Q: What does r²SCAN+U give for triclinic InMnO3 (space group P-1)?
A: The calculated minimum direct band gap is 1.85 eV.

Q: What does r²SCAN give for monoclinic In2RhBa6 (space group P21/c)?
A: The B0 is 14 GPa.